Computed values

W replacing Ta (W_Ta) in NaBi2TaO6 in R3, no. 146 (substituted fraction x = 1/4) was studied in BEEF-vdW, where its total spin magnetic moment of the cell equals 0.998 Bohr magnetons and its max. atomic spin moment ms equals 0.611 Bohr magnetons.

The (10-10) surface of Ti3ZnN in P63/mmc (9.8 Å film) was studied in DFT-PBEsol, where its surface energy per unit area equals 2.15 J m⁻².